Compound  System  Functional  Remark  Result
aqueous cleavage of the Si-N bond of Si(OSi(OH)3)(OH)2-NHSiH3 (a cluster model of nitride with silica on it) by HF2⁻  3 further explicit waters, etchant at 1 mol/L, associative path  r²SCAN-D4/SMD//B3LYP-D4  this method missed its lab check; the change with temperature is unreliable; ωB97M-V's Si-N barriers are far below those from measured etch rates  log10 of the Eyring rate per bond in s⁻¹ (80 °C, 1 mol/L of etchant) 6.7
aq. HO₂⁻ oxidation of SiH₂(GeH₃)-GeH₃ (Si-Ge bond, cluster model for SiGe)  3 further explicit waters, etchant at 1 mol/L, multistep oxidation  DLPNO-CCSD(T)/CBS//B3LYP-D4 plus ωB97M-V/SMD solvation  this method missed its lab check; the change with temperature is unreliable; ωB97M-V's barriers for Ge and SiGe are far above those from measured etch rates  log10 of the Eyring rate per bond in s⁻¹ (80 °C, 1 mol/L of etchant) 4.8
aqueous cleavage of the Ga-O bond of [Ga(OH)3-OSi(OH)3]⁻ (a cluster model of a silicate of Ga) by acid hydrolysis with H3O⁺  3 further explicit waters, etchant at 1 mol/L, hydrolysis  PBE0-D3(BJ)/SMD//B3LYP-D4  this method missed its lab check; the change with temperature is unreliable; the metal has fewer neighbors than in many solids, so may react far more easily than its film; the metal may hold too few waters; ωB97M-V's barriers on metals are below measured ones; forms with a further bridge, which can be much lower, were left out  log10 of the Eyring rate per bond in s⁻¹ (80 °C, 1 mol/L of etchant) 7.5; log10 of the Eyring rate per bond in s⁻¹ (160 °C, 1 mol/L of etchant) 8.5
HCl-induced splitting of the Si–N bond in a water-solvated silicon nitride cluster (Si(NHSiH₃)₃-NH₂)  3 further explicit waters, etchant at 1 mol/L, its parts already together, associative path  LC-ωPBE-D3(BJ)/SMD//B3LYP-D4  this method missed its lab check; the change with temperature is unreliable; ωB97M-V's Si-N barriers are far below those from measured etch rates  log10 of the Eyring rate per bond in s⁻¹ (80 °C, 1 mol/L of preassociated etchant) 3.9
reaction Si(OSiH₃)F₂-OSiH₃ + CH3COOH (aq, Si-O cleavage, SiO₂ cluster model)  3 further explicit waters, etchant at 1 mol/L, associative path  ωB97M-V/C-PCM//B3LYP-D4  this method missed its lab check; the change with temperature is unreliable  log10 of the Eyring rate per bond in s⁻¹ (80 °C, 1 mol/L of etchant) -0.7
breaking of the Si-Ge bond in a cluster model of SiGe, SiH₂(OH)-GeH₃, on reaction with F⁻ in the aqueous phase  3 further explicit waters, etchant at 1 mol/L, associative path  PBE0-D3(BJ)/SMD//B3LYP-D4  this method missed its lab check; the change with temperature is unreliable; rough, as its top isn't a saddle; ωB97M-V's barriers for Ge and SiGe are far above those from measured etch rates  log10 of the Eyring rate per bond in s⁻¹ (80 °C, 1 mol/L of etchant) 4.3
the aqueous cleavage of the Nb-N bond of NbO(OH)2-NHNbO(OH)2 (a cluster model of the oxidised surface of a nitride of Nb) by HF  3 further explicit waters, etchant at 1 mol/L, a path on which the metal first binds the new group  r²SCAN-D4/SMD//B3LYP-D4  this method missed its lab check; the change with temperature is unreliable; the metal has fewer neighbors than in many solids, so may react far more easily than its film; the metal may hold too few waters; ωB97M-V's barriers on metals are below measured ones; forms with a further bridge, which can be much lower, were left out  log10 of the Eyring rate per bond in s⁻¹ (80 °C, 1 mol/L of etchant) 7.6
Zr–O bond cleavage in the zirconium silicate cluster model Zr(OH)₃–OSi(OH)₃ by HF with H₃O⁺ in aqueous solution  3 further explicit waters, etchant at 1 mol/L, its parts already together, a path on which the metal first binds the new group  ωB97M-V/C-PCM//B3LYP-D4  this method missed its lab check; the change with temperature is unreliable; the metal has fewer neighbors than in many solids, so may react far more easily than its film; the metal may hold too few waters; ωB97M-V's barriers on metals are below measured ones; forms with a further bridge, which can be much lower, were left out  log10 of the Eyring rate per bond in s⁻¹ (80 °C, 1 mol/L of preassociated etchant) -0.7
NH₃-induced splitting of the Si–N bond in a water-solvated silicon nitride cluster (SiF₃-NHSiH₃)  3 further explicit waters, etchant at 1 mol/L, associative path  r²SCAN-D4/SMD//B3LYP-D4  this method missed its lab check; the change with temperature is unreliable; ωB97M-V's Si-N barriers are far below those from measured etch rates  log10 of the Eyring rate per bond in s⁻¹ (80 °C, 1 mol/L of etchant) 5.1
wet-etch step in which aqueous HF cleaves the Si-H bond on silicon (modeled as the cluster Si(SiH₃)₂(OH)-H)  3 further explicit waters, etchant at 1 mol/L, associative path  ωB97M-V/C-PCM//B3LYP-D4  this method missed its lab check; the change with temperature is unreliable  log10 of the Eyring rate per bond in s⁻¹ (80 °C, 1 mol/L of etchant) 1.1
Si–N scission by H2O (aq, H₃PO₄-assisted) at corner Si(OH)-NH of cage Si₄(NH)₆ (Si3N4 cluster model, H at other corners)  3 further explicit waters, etchant at 1 mol/L, associative path  PBE0-D3(BJ)/SMD//B3LYP-D4  this method missed its lab check; the change with temperature is unreliable; ωB97M-V's Si-N barriers are far below those from measured etch rates  log10 of the Eyring rate per bond in s⁻¹ (80 °C, 1 mol/L of etchant) 4.7; log10 of the Eyring rate per bond in s⁻¹ (160 °C, 1 mol/L of etchant) 6.2
the aqueous cleavage of the B-N bond of B(OH)2-NHB(NH2)2 (a cluster model of boron nitride) by water  3 further explicit waters, in pure water, associative path  DLPNO-CCSD(T)/CBS//B3LYP-D4 plus ωB97M-V/SMD solvation  this method missed its lab check; the change with temperature is unreliable  log10 of the Eyring rate per bond in s⁻¹ (80 °C, in pure water) -3.7; log10 of the Eyring rate per bond in s⁻¹ (160 °C, in pure water) -2.4
the aqueous cleavage of the Si-O bond of SiF3-OSO2OH (a cluster model of SiO2 in sulfuric acid) by water  3 further explicit waters, in pure water, associative path  r²SCAN-D4/SMD//B3LYP-D4  this method missed its lab check; the change with temperature is unreliable  log10 of the Eyring rate per bond in s⁻¹ (80 °C, in pure water) 10.5; log10 of the Eyring rate per bond in s⁻¹ (160 °C, in pure water) 10.9
HF-induced splitting of Si(OSiH₃)₂(OH)-OH (SiO₂ model cluster) at its Si–O bond with H₃O⁺ as co-reactant under aqueous conditions  3 further explicit waters, etchant at 1 mol/L, its parts already together, associative path  DLPNO-CCSD(T)/CBS//B3LYP-D4 plus ωB97M-V/SMD solvation  this method missed its lab check; the change with temperature is unreliable  log10 of the Eyring rate per bond in s⁻¹ (80 °C, 1 mol/L of preassociated etchant) 0.2
the aqueous oxidation of the Si-H bond of Si(SiH3)F2-H (a cluster model of silicon) by HO2⁻  3 further explicit waters, etchant at 1 mol/L, multistep oxidation  ωB97M-V/C-PCM//B3LYP-D4  this method missed its lab check; the change with temperature is unreliable; probably too high, as this functional overestimates saddles with a long O-O bond  log10 of the Eyring rate per bond in s⁻¹ (80 °C, 1 mol/L of etchant) 1.4
aqueous cleavage of the Si-O bond of SiF2-O in the ring SiF2O(SiH2O) (a cluster model of strained SiO2) by water  3 further explicit waters, in pure water, associative path  DLPNO-CCSD(T)/CBS//B3LYP-D4 plus ωB97M-V/SMD solvation  this method missed its lab check; the change with temperature is unreliable; rough, as its top isn't a saddle  log10 of the Eyring rate per bond in s⁻¹ (80 °C, in pure water) 7.7; log10 of the Eyring rate per bond in s⁻¹ (160 °C, in pure water) 7.5